DFT results

FeCo3 (space group Pm-3m)
functional: WC
magnetic moment per atom: 1.84 μ_B/atom

gamma-HMnO2, at p = 16 GPa
functional: MS2
magnetic moment per atom: 0.00 μ_B/atom

CrTe2, sheet, -1.6% uniaxial strain along a shortest lattice vector
functional: DFT (PBE)
magnetic moment per atom: 0.80 μ_B/atom

iron platinum (space group R-3m)
functional: vdW-DF-C09
magnetic moment per atom: 1.58 μ_B/atom
measured: FePt (L1_0, P4/mmm): saturation moment per atom = 1.7 μB (approximate value, magnetometry)

Ru-Co-Ni compound RuCo8Ni (space group P3m1)
functional: DFT (PBE)
magnetic moment per atom: 1.31 μ_B/atom

La2AlNiO6 (space group P4/mmm), on the lattice of La2TiNiO6
functional: DFT (PBEsol)
remark: doubtful
magnetic moment per atom: 0.02 μ_B/atom

K2Mn2O3 (potassium manganese oxide) (space group P21/c), (100)-plane biaxial strain: -2.25%, cell clamped out of plane
functional: DFT (PBE)
magnetic moment per atom: 1.43 μ_B/atom

Zr4Ni3As8 (zirconium nickel arsenide) (space group P-4m2)
functional: DFT (PBE)
magnetic moment per atom: 0.00 μ_B/atom

BaCa2Co6O12 (space group P-6)
functional: r2SCAN meta-GGA
magnetic moment per atom: 0.00 μ_B/atom

Sr2RuTaO6 (strontium ruthenium tantalum oxide) (space group P4/mmm)
functional: DFT-LDA
magnetic moment per atom: 0.08 μ_B/atom

VSSe (space group P-6m2), -1% equibiaxial strain in (0001)
functional: LDA (VWN)
magnetic moment per atom: 0.00 μ_B/atom

CoZn5O6 (space group P3m1), -1% biaxial strain in the (0001) plane
functional: DFT (PBEsol)
magnetic moment per atom: 0.25 μ_B/atom

KCr8O13 (potassium chromium oxide) (space group R-3)
functional: PBE+U
magnetic moment per atom: 1.04 μ_B/atom

RhCo (space group P-6m2)
functional: WC
magnetic moment per atom: 1.26 μ_B/atom

monoclinic MnSb2S4, -1.5% equibiaxial strain in (001)
functional: DFT-LDA
magnetic moment per atom: 0.71 μ_B/atom

Fe-Co-Pt compound FeCo2Pt2 (space group I4/mmm)
functional: TPSS
magnetic moment per atom: 1.42 μ_B/atom

hedenbergite (CaFeSi2O6), under uniaxial strain of -2.25% in the [001] direction, other dimensions fixed
functional: r2SCAN meta-GGA
magnetic moment per atom: 0.40 μ_B/atom

Mo-Cu-Al compound MoCu2Al (space group F-43m), using the NiCu2Al cell parameters
functional: DFT (PBE)
remark: doubtful
magnetic moment per atom: 0.22 μ_B/atom

Fe-Co compound Fe5Co3 (space group Cmmm), -1.5% equibiaxial strain in (001)
functional: DFT (PBE)
magnetic moment per atom: 2.23 μ_B/atom

Sc2FeAlO6 (scandium iron aluminum oxide) (space group C2/m)
functional: DFT (PBE)
remark: doubtful
magnetic moment per atom: 0.23 μ_B/atom

VMnAs (vanadium manganese arsenide) (space group P4/nmm), +0.75% equibiaxial strain in (100)
functional: DFT (PBE)
remark: doubtful: the cells may differ in a second way, such as a distortion that only some of them made, so their differences needn't come from the stated change
magnetic moment per atom: 0.76 μ_B/atom

HgMn5O8 (mercury manganese oxide) (space group F-43m)
functional: PBE+U
magnetic moment per atom: 1.50 μ_B/atom

L12 PtFe3 (space group Pm-3m)
functional: r2SCAN meta-GGA
magnetic moment per atom: 2.27 μ_B/atom
measured: saturation moment per atom = 2.24 μB (Cu3Au type, 0 K, ordered state)

Sb2V2O7 (space group Imma)
functional: r2SCAN meta-GGA
magnetic moment per atom: 0.00 μ_B/atom

Ti2VO5 (titanium vanadium oxide) (space group Cmcm)
functional: r2SCAN meta-GGA
magnetic moment per atom: 0.38 μ_B/atom

layered perovskite potassium tetrafluoromanganate(II), +1.5% [110] uniaxial strain
functional: DFT (PBEsol)
magnetic moment per atom: 0.00 μ_B/atom

B2 FeCo (space group Pm-3m)
functional: DFT (PBE)
magnetic moment per atom: 2.26 μ_B/atom
measured: saturation moment per atom = 2.35 μB (CuZn type, 0 K, ordered state)

LaNi5Sn (space group P63/mmc)
functional: DFT (PBE)
magnetic moment per atom: 0.00 μ_B/atom

K2NiF4-type La2CoO4
functional: DFT (PBEsol)
magnetic moment per atom: 0.32 μ_B/atom

La2TiBiO6 (lanthanum titanium bismuth oxide) (space group R3), at p = 2 GPa
functional: DFT (PBEsol)
magnetic moment per atom: 0.10 μ_B/atom

Fe6SnAs (space group P-6m2), -2% biaxial strain in the (0001) plane
functional: DFT (PBE)
magnetic moment per atom: 1.77 μ_B/atom

MnWB2 (manganese tungsten boride) (space group Amm2)
functional: DFT (PBEsol)
magnetic moment per atom: 0.46 μ_B/atom